{"formula": "the reaction Si2Cl6* → 2 SiCl3* on Ni/Si-terminated NiSi(111)", "xc": "RPBE//rev-vdW-DF2", "remark": "only an estimate, as no saddle converged", "energy of the activated complex relative to the reactant in the gas phase [eV]": 1.55}
{"formula": "cyclo[CH2CH2CH2CH2CHCH] adsorbed on Si-terminated C49-TiSi2(021) (axes a < c < b)", "xc": "RPBE//rev-vdW-DF2", "remark": "the same calculation in rev-vdW-DF2 missed its lab check", "chemisorption or physisorption energy (negative if bound) [eV]": -0.09, "ΔE_f [CH₄(g)/H₂(g) reference] [eV]": 5.93}
{"formula": "otherwise hydrogen-covered silicon (110) face", "case": "band of the Si-H stretch of SiH bonded to three Si (2 modes per cell) at the reacting site before the step Cl* + H* → HCl(g) (at two bonded surface atoms (Si-Cl and Ge-H)), cell area 1.3 nm²", "xc": "DFT (PBEsol)", "remark": "not checked against measurements", "IR intensity per cell with the field normal to the surface [km/mol]": 11}
{"formula": "amorphous Al₂O₃ with 7.2 OH/nm²", "case": "reaction [C5H7O2]* + Mo(C6H6)2 → [C5H7O2]Mo(C6H6)* + C6H6 at a full inhibitor layer of acetylacetone (enol) (bound by Hacac + OH* → C5H7O2* + H2O; 3.6 per nm²), less one molecule per cell,, 10 Pa gas pressure, 1.11 nm² cell", "xc": "transition-state theory on optB88-vdW//r2SCAN+rVV10", "remark": "not checked against measurements; a lower path may exist; an unconfirmed saddle; one patch of a glass that a learned potential made; the slab has a lower form; with estimated vibrations", "Arrhenius activation energy of the surface reaction starting from the adsorbed state at 250 °C [eV]": 2.11, "base-10 logarithm of the unimolecular rate constant from the adsorbed state in s⁻¹ at 250 °C": -6.9, "common logarithm of the rate coefficient for the reverse process (per second) at 250 °C": 0.8}